First-principles data

formula & space group & system & functional & remark & result & experimental value \\
\hline
Cd2RhMn & No. 225 & at 4.5 gigapascals & PBE & - & net magnetization 0.9 Bohr magnetons per atom & - \\
HgS & No. 154 & - & PBE & doubtful & unit-cell parameter a 4.461 Å & a = 4.149, c = 9.504 Å (α, cinnabar) \\
PtAl2 & P-3m1 & - & EAM (force field) & doubtful: it relaxed to a cell whose proportions differ from the given one's by over 8%; without LO-TO splitting & maximum zone-center phonon frequency (no LO-TO splitting) 297 cm⁻¹ & - \\
AlBNP & No. 156 & - & MACE-MPA-0 (machine-learned potential) & - & bulk modulus 127 GPa & - \\
Ni2Ge & No. 62 & - & PW91 & doubtful: it includes the strain energy of another functional's geometry & formation energy per atom -0.3 eV per atom & formation enthalpy = -26.3 kcal/mol, or -0.38 eV/atom (298 K) \\
ScAg2Cd & Fm-3m & - & PET-OMAD-S (machine-learned potential) & without LO-TO splitting & maximum zone-center phonon frequency (no LO-TO splitting) 205 cm⁻¹ & - \\
Ti2ZrHfO8 & No. 21 & +4.5% (001) biaxial strain, out-of-plane dimension fixed & PW91 & - & calculated energy gap 2.1 eV & - \\
Ni5Sn2Li5O12 & No. 5 & - & PBE+U & - & V/N 10 Å3/atom & - \\
Mg2CdHg2Te5 & I-4m2 & - & MACE-MPA-0 (machine-learned potential) & - & bulk modulus 34 GPa & - \\
TiNb & No. 221 & - & PET-OMat-S (machine-learned potential) & - & V/N 18 Å3/atom & - \\
In2NiCo & No. 123 & ε_biax = -0.8% in the (001) plane & PBEsol & - & electronic density of states near the Fermi level (within about 0.2 eV) 0.543 states/eV per atom; ⟨v_F⟩ 4.740 10⁵ m/s; near-E_F spin polarization -5.97 %; largest single-site spin moment (m_max) 0.669 μB; strain energy 0.905 meV atom⁻¹; half-trace of the in-plane stress tensor (compression negative) -0.775 GPa & - \\
orthorhombic CaCl2 & No. 58 & - & GW (G0W0 from PBE) & - & calculated minimum direct band gap 8.654 eV & band gap = 10.5 eV (single crystal, XPS and quantum yield) \\